crystal & case & functional & remark & result \\
\hline
the reaction NHNH* → 2 NH* on Ru(10-11) & - & optB88-vdW//rev-vdW-DF2 & the same calculation in rev-vdW-DF2 missed its lab check & forward barrier Ea,fwd, referenced to the adsorbed reactant 0.56 eV; apparent activation energy relative to the gas-phase reactant -2.77 eV \\
the reaction MoO(OH)Cl2* → MoO2Cl2* + H* on Si-terminated tetragonal MoSi2(112) & - & r²SCAN+rVV10//rev-vdW-DF2 & the same calculation in rev-vdW-DF2 missed its lab check & forward barrier Ea,fwd, referenced to the adsorbed reactant 1.37 eV \\
CH3NH* dissociation into CH3* and NH* on Mo(321) & - & optB88-vdW//rev-vdW-DF2 & the same calculation in rev-vdW-DF2 missed its lab check & forward barrier Ea,fwd, referenced to the adsorbed reactant 1.50 eV \\
elementary step SiCl2(CH3)2* + * → SiCl(CH3)2* + Cl* on Cu(111) & - & r²SCAN+rVV10//rev-vdW-DF2 & the same calculation in rev-vdW-DF2 missed its lab check & forward barrier Ea,fwd, referenced to the adsorbed reactant 0.85 eV; apparent activation energy relative to the gas-phase reactant 0.30 eV \\
the reaction HCHO* → CH2* + O* on Rh(111) & - & rev-vdW-DF2 & this method missed its lab check & forward barrier Ea,fwd, referenced to the adsorbed reactant 1.10 eV; apparent activation energy relative to the gas-phase reactant -0.03 eV \\
reaction SiH3OCH(CH2N(CH3)2)(CH3)* → dmap* + SiH3* on Ni/Si-terminated NiSi(010) (axes b < a < c) & dmap: 1-dimethylamino-2-propoxide & RPBE//rev-vdW-DF2 & the saddle has no imaginary mode on a rigid slab; the barrier may be too low, as DFT didn't follow the whole path; it probably has a faster way to split; the reactant is unbound in this method, so this means little & forward barrier Ea,fwd, referenced to the adsorbed reactant 0.01 eV \\
reaction Ti(CH3NCH2)* → Ti* + CH3NCH2* on Si-terminated C54-TiSi2(111) & - & rev-vdW-DF2 & this method missed its lab check; the saddle has no imaginary mode on a rigid slab; an earlier saddle may be higher & forward barrier Ea,fwd, referenced to the adsorbed reactant 0.89 eV \\
dissociation of adsorbed Al(CH3)2Cl into adsorbed Al(CH3)Cl and CH3 on Al-terminated θ-CuAl2(001) with 6.8 preadsorbed CH3 per nm² & in-plane cell area 1.46 nm² & rev-vdW-DF2 & this method missed its lab check on clean surfaces' barriers; the surface itself rearranges; the layer rearranges into a higher form than its reference, and a lower one may exist & forward barrier Ea,fwd, referenced to the adsorbed reactant 1.22 eV; apparent activation energy relative to the gas-phase reactant 0.67 eV \\
SiF2I(a) → SiF2(a) + I(a) on the (110) face of CsCl-prototype RuSi terminated by both Ru and Si & - & RPBE//rev-vdW-DF2 & - & forward barrier Ea,fwd, referenced to the adsorbed reactant 0.28 eV \\
CNH2(a) → CNH(a) + H(a) on IrAl(110)-Al/Ir & - & RPBE//rev-vdW-DF2 & - & forward barrier Ea,fwd, referenced to the adsorbed reactant 1.34 eV \\
dissociation of Al(CH3CH(CH2)CH3)Cl* into AlCl* and CH3CH(CH2)CH3* on Al-terminated γ-TiAl(110) & - & RPBE//rev-vdW-DF2 & - & forward barrier Ea,fwd, referenced to the adsorbed reactant 0.43 eV \\
the reaction COOH* → CO* + OH* on Co(0001) & - & RPBE//rev-vdW-DF2 & the saddle is mainly another motion than the bond's breaking & forward barrier Ea,fwd, referenced to the adsorbed reactant 0.29 eV \\
the reaction CHCHCHCCHCO* → CCHCHCCHCO* + H* on Ir(111) & - & rev-vdW-DF2 & this method missed its lab check & forward barrier Ea,fwd, referenced to the adsorbed reactant 0.53 eV \\
the reaction CH2NH2* → CHNH2* + H* on Al/Co-terminated CoAl(110) & - & RPBE//rev-vdW-DF2 & - & forward barrier Ea,fwd, referenced to the adsorbed reactant 0.24 eV \\